According to HSE03, PbCs₂GeCl₆ (P4/mmm) has a theoretical band gap Eg of 1.89 eV. According to DFT-LDA, Sn₂ZrPd₂Ca (R3m) has a theoretical band gap Eg of 0.00 eV. At the HSE06@PBE level, a sheet of MoSSe (+1% biaxial strain in its plane) shows a theoretical band gap Eg of 1.85 eV. According to HSE03, Lu2Mn2O7 (Fd-3m) has a theoretical band gap Eg of 2.62 eV. At the rev-vdW-DF2 level, TiSnS3Se (P3m1) (+1.6% biaxial strain in the (0001) plane) (remark: doubtful: the gap is so narrow that the bands may be crossed or inverted) shows a theoretical band gap Eg of 0.06 eV. At the PBEsol0 level, SnPbTe₂ (R3̄m) shows a theoretical band gap Eg of 1.24 eV. According to HSE06 hybrid DFT, sulphotsumoite (Bi₃Te₂S) (-1.6% biaxial strain in the (0001) plane) (remark: doubtful: the gap is so narrow that the bands may be crossed or inverted) has a theoretical band gap Eg of 0.10 eV. According to DFT-LDA, HgCdS₂ (P4̄m2) (remark: doubtful: the gap is so narrow that the bands may be crossed or inverted) has a theoretical band gap Eg of 0.06 eV.